[r2SCAN meta-GGA] Ta2Mn3Fe (space group R-3m): minimum manganese–iron bond distance d_min = 2.43 angstrom, minimum tantalum–manganese bond distance d_min = 2.85 angstrom
[r2SCAN+rVV10] Tl4Y3InS8 (space group R-3m): minimum indium–sulfur bond distance d_min = 2.68 angstrom, minimum yttrium–sulfur bond distance d_min = 2.73 angstrom, minimum thallium–sulfur bond distance d_min = 3.19 angstrom
[r2SCAN meta-GGA] La4YS5 (space group I4/m): minimum yttrium–sulfur bond distance d_min = 2.79 angstrom, minimum lanthanum–sulfur bond distance d_min = 2.92 angstrom
[r2SCAN meta-GGA] NpB2 (space group P6/mmm): shortest B–B distance = 1.82 angstrom, minimum neptunium–boron bond distance d_min = 2.72 angstrom
[r2SCAN meta-GGA] Zr3NiIr2Ga2Al (space group Amm2): minimum nickel–aluminum bond distance d_min = 2.46 angstrom, minimum nickel–gallium bond distance d_min = 2.48 angstrom, minimum iridium–aluminum bond distance d_min = 2.69 angstrom, minimum zirconium–iridium bond distance d_min = 2.75 angstrom
[r2SCAN meta-GGA] VWMo4 (space group Cmmm): minimum vanadium–molybdenum bond distance d_min = 2.70 angstrom, minimum tungsten–molybdenum bond distance d_min = 2.70 angstrom
[r2SCAN meta-GGA] La6RhIr2N (space group R3): minimum lanthanum–nitrogen bond distance d_min = 2.58 angstrom, minimum lanthanum–iridium bond distance d_min = 2.88 angstrom, minimum lanthanum–rhodium bond distance d_min = 2.88 angstrom
[r2SCAN meta-GGA] LiGdHgPb (space group F-43m): minimum gadolinium–mercury bond distance d_min = 3.17 angstrom, minimum lithium–mercury bond distance d_min = 3.17 angstrom, minimum lithium–lead bond distance d_min = 3.17 angstrom
[r2SCAN meta-GGA] YCu9Ag2 (space group R-3m): shortest Cu–Cu distance = 2.42 angstrom, minimum copper–silver bond distance d_min = 2.83 angstrom, minimum yttrium–copper bond distance d_min = 2.86 angstrom
[r2SCAN meta-GGA] CsGa2H3P2O10 (space group P21/c): minimum hydrogen–oxygen bond distance d_min = 0.97 angstrom, minimum phosphorus–oxygen bond distance d_min = 1.53 angstrom, minimum gallium–oxygen bond distance d_min = 1.95 angstrom, minimum cesium–oxygen bond distance d_min = 3.10 angstrom
[r2SCAN+rVV10] K3Ac3NpS8 (space group R-3m): minimum neptunium–sulfur bond distance d_min = 2.73 angstrom, minimum actinium–sulfur bond distance d_min = 2.97 angstrom, minimum potassium–sulfur bond distance d_min = 3.24 angstrom
[r2SCAN meta-GGA] Ba3Au2Zn2 (space group Immm): shortest Zn–Zn distance = 2.63 angstrom, minimum gold–zinc bond distance d_min = 2.71 angstrom, minimum barium–zinc bond distance d_min = 3.39 angstrom
[r2SCAN meta-GGA] Zn6Ga12Sn (space group R-3m): shortest Ga–Ga distance = 2.62 angstrom, minimum zinc–gallium bond distance d_min = 2.64 angstrom, minimum gallium–tin bond distance d_min = 2.78 angstrom
[r2SCAN meta-GGA] Ti5AuZn4 (space group Pmmm): shortest Ti–Ti distance = 2.75 angstrom, minimum titanium–zinc bond distance d_min = 2.77 angstrom, shortest Zn–Zn distance = 2.77 angstrom, minimum titanium–gold bond distance d_min = 2.83 angstrom
[r2SCAN+rVV10] C14H34B18CoOS4 (space group P1): minimum cobalt–carbon bond distance d_min = 2.02 angstrom
[r2SCAN meta-GGA] MgCu2Zn4 (space group I4/mmm): shortest Cu–Cu distance = 2.45 angstrom, shortest Zn–Zn distance = 2.49 angstrom, minimum magnesium–zinc bond distance d_min = 2.74 angstrom